DFT results

RPBE on rescaled rev-vdW-DF2 geometries predicts that Si-terminated PtSi(011) with subsurface interstitial P (cell axes with b < a < c, 1.3 P/nm², most stable site 2.37–4.73 Å below the surface) (remark: the same calculation in rev-vdW-DF2 missed its lab check on pure metals; metastable, as a structure with a displaced host atom lies lower) has an incorporation energy of P with μ_P = E(PH$_3$) − 3/2 E(H$_2$) (gas-phase molecules, negative when exothermic) of 3.17 eV and a relative energy (on-surface phosphorus taken as zero) of 3.15 eV.
rev-vdW-DF2 predicts that B absorbed interstitially beneath the Al-terminated (110) surface of γ-phase TiAl (indices of the four-atom cell, 1.5 B atoms/nm², most stable site 2.15 to 5 Å deep) (remark: this method missed its lab check on pure metals) has an incorporation energy of B with μ_B = E(BH$_3$) − 3/2 E(H$_2$) (gas-phase molecules, negative when exothermic) of -0.85 eV and a relative energy (on-surface boron taken as zero) of -0.47 eV.
rev-vdW-DF2 gives subsurface N_i in Nb(110) (1.6 N/nm², most stable site at depth ≤ 2.15 Å) (remark: this method missed its lab check on pure metals) an incorporation energy of N with μ_N = E(NH$_3$) − 3/2 E(H$_2$) (gas-phase molecules, negative when exothermic) of -1.48 eV and a relative energy (on-surface nitrogen taken as zero) of 0.39 eV.
RPBE on rescaled rev-vdW-DF2 geometries predicts that N absorbed interstitially just beneath the RuAl(110) surface with Al/Ru termination (1.3 N/nm², most stable site at depth ≤ 2.15 Å) (remark: the same calculation in rev-vdW-DF2 missed its lab check on pure metals) has an incorporation energy of N with μ_N = E(NH$_3$) − 3/2 E(H$_2$) (gas-phase molecules, negative when exothermic) of 1.76 eV and a relative energy (on-surface nitrogen taken as zero) of 1.49 eV.
BEEF-vdW on rescaled rev-vdW-DF2 geometries gives subsurface interstitial S under the Si-terminated ZrSi2(021) surface (axes c < a < b, 1.6 S atoms/nm², most stable site up to 2.58 Å deep) (remark: the same calculation in rev-vdW-DF2 missed its lab check on pure metals; metastable, as a structure with a displaced host atom lies over 1 eV lower) an absorption energy (S referenced to gas-phase H$_2$S − H$_2$, negative = exothermic) of 2.61 eV and a relative energy (on-surface sulfur taken as zero) of 4.61 eV.
r2SCAN+rVV10 on rescaled rev-vdW-DF2 geometries gives subsurface interstitial F under the Cu(110) surface (1.8 F atoms/nm², most stable site 2.15 to 4.3 Å deep) (remark: the same calculation in rev-vdW-DF2 missed its lab check on pure metals; a whole plane shifted sideways, so it may depend on the slab's size; metastable, as a structure with a displaced host atom lies lower) an absorption energy E$_{abs}$ of F referenced to HF(g) − 1/2 H$_2$(g) (negative when exothermic) of 2.71 eV.
RPBE on rescaled rev-vdW-DF2 geometries gives F absorbed interstitially just beneath the CoSi$_2$(110) surface with Co/Si termination (1.2 F/nm², most stable site at depth ≤ 2.15 Å) (remark: the same calculation in rev-vdW-DF2 missed its lab check on pure metals) an absorption energy E$_{abs}$ of F referenced to HF(g) − 1/2 H$_2$(g) (negative when exothermic) of 3.21 eV and a relative energy (on-surface fluorine taken as zero) of 4.21 eV.
BEEF-vdW on rescaled rev-vdW-DF2 geometries predicts that Si-terminated NiSi$_2$(111) with subsurface interstitial S (2.0 × 10¹⁴ S atoms/cm², most stable position in the 2.58–5.16 Å depth range) (remark: the same calculation in rev-vdW-DF2 missed its lab check on pure metals; a whole plane shifted sideways, so it may depend on the slab's size) has an absorption energy (S referenced to gas-phase H$_2$S − H$_2$, negative = exothermic) of 3.36 eV and a relative energy (on-surface sulfur taken as zero) of 4.22 eV.
BEEF-vdW on rescaled rev-vdW-DF2 geometries gives O absorbed interstitially just beneath the NiSi(010) surface with Ni/Si termination (cell axes with b < a < c, 1.7 O/nm², most stable site 2.15–4.3 Å below the surface) (remark: the same calculation in rev-vdW-DF2 missed its lab check on pure metals; metastable, as a structure with a displaced host atom lies lower) an absorption energy (O referenced to gas-phase H$_2$O − H$_2$, negative = exothermic) of 2.34 eV and a relative energy (on-surface oxygen taken as zero) of 3.44 eV.
r2SCAN+rVV10 on rescaled rev-vdW-DF2 geometries predicts that subsurface B_i in W(100) (1.2 B/nm², most stable site at depth ≤ 2.15 Å) (remark: the same calculation in rev-vdW-DF2 missed its lab check on pure metals; a host atom moved far off its site) has an incorporation energy of B with μ_B = E(BH$_3$) − 3/2 E(H$_2$) (gas-phase molecules, negative when exothermic) of -0.71 eV and a relative energy (on-surface boron taken as zero) of 1.74 eV.
RPBE on rescaled rev-vdW-DF2 geometries predicts that subsurface P_i in Mo(110) (1.8 P/nm², most stable site at depth ≤ 2.15 Å) (remark: the same calculation in rev-vdW-DF2 missed its lab check on pure metals; metastable, as a structure with a displaced host atom lies over 1 eV lower) has an incorporation energy of P with μ_P = E(PH$_3$) − 3/2 E(H$_2$) (gas-phase molecules, negative when exothermic) of 4.27 eV and a relative energy (on-surface phosphorus taken as zero) of 6.32 eV.
RPBE on rescaled rev-vdW-DF2 geometries predicts that Sc-terminated ScSi(010) with subsurface interstitial C (with c < a < b, 1.7 carbon atoms per square nanometre, lowest-energy site from 2.15 to 4.3 Å beneath the surface) (remark: the same calculation in rev-vdW-DF2 missed its lab check on pure metals; run without spin, though it may be magnetic) has a C absorption energy relative to CH$_4$(g) − 2 H$_2$(g) (negative if exothermic) of 2.38 eV and a relative energy (on-surface carbon taken as zero) of -0.41 eV.
r2SCAN+rVV10 on rescaled rev-vdW-DF2 geometries predicts that Si-terminated IrSi(011) with subsurface interstitial P (cell axes with b < a < c, 1.3 P/nm², most stable site 2.15–4.3 Å below the surface) (remark: the same calculation in rev-vdW-DF2 missed its lab check on pure metals; a whole plane shifted sideways, so it may depend on the slab's size) has an incorporation energy of P with μ_P = E(PH$_3$) − 3/2 E(H$_2$) (gas-phase molecules, negative when exothermic) of 2.06 eV and a relative energy (on-surface phosphorus taken as zero) of 2.89 eV.
RPBE on rescaled rev-vdW-DF2 geometries predicts that subsurface interstitial Si under the Rh(110) surface (1.6 Si atoms/nm², most stable site 2.15 to 4.3 Å deep) (remark: the same calculation in rev-vdW-DF2 missed its lab check on pure metals; metastable, as a structure with a displaced host atom lies over 1 eV lower) has an absorption energy (Si taken from solid Si, negative if exothermic) of 1.46 eV and a relative energy (on-surface silicon taken as zero) of 3.25 eV.
RPBE on rescaled rev-vdW-DF2 geometries gives interstitial N in the subsurface region of the Si-terminated C49 TiSi$_2$(021) surface (axes a < c < b, 1.2 N atoms/nm², most stable site up to 2.37 Å deep) (remark: the same calculation in rev-vdW-DF2 missed its lab check on pure metals; the real surface would probably be partly covered by its own adatoms) an incorporation energy of N with μ_N = E(NH$_3$) − 3/2 E(H$_2$) (gas-phase molecules, negative when exothermic) of 1.67 eV and a relative energy (on-surface nitrogen taken as zero) of 1.67 eV.